Computed values

Calculations on Ag7Ga2 [P-3m1] (+2% uniaxial strain along [0001], other dimensions held) with PBEsol yield a density of states within about 0.2 eV of the Fermi level of 0.268 states/eV per atom and a uniaxial stress, positive in tension of 2.901 GPa.

With PBEsol+SOC, we obtain for Fe5Si [P-3m1, #164] a density of states within about 0.2 eV of the Fermi level of 0.833 states/eV per atom, a largest spin moment on one atom of 2.398 μB and a largest orbital moment on one atom, in size of 0.053 μB.

With BEEF-vdW, we obtain for Ta4Pd [I4/m, #87] (at 5 GPa) a density of states within about 0.2 eV of the Fermi level of 0.905 states/eV per atom.

With optB86b-vdW, we obtain for Ba2TaGeO6 [P4/mmm] a density of states within about 0.2 eV of the Fermi level of 0.076 states/eV per atom.

With AM05, we obtain for BaMg2LaMn [P4/mmm, #123] a density of states within about 0.2 eV of the Fermi level of 1.102 states/eV per atom, a spin polarisation near the Fermi level of -34.95 % and a largest spin moment on one atom of 1.895 μB.

With PBEsol, we obtain for Ag6Cu [C2/m, #12] (shear strain of +5.4% between the [100] and [010] directions) (remark: doubtful) a density of states within about 0.2 eV of the Fermi level of 0.249 states/eV per atom.

Calculations on MoAu2 [P6/mmm, #191] with r2SCAN yield a density of states within about 0.2 eV of the Fermi level of 0.812 states/eV per atom, a mean Fermi velocity of 3.559 10⁵ m/s, a spin polarisation near the Fermi level of 63.68 % and a largest spin moment on one atom of 0.802 μB.

With r2SCAN+rVV10, we obtain for ZrWSe2Te2 [P-3m1, #164] a density of states within about 0.2 eV of the Fermi level of 0.439 states/eV per atom.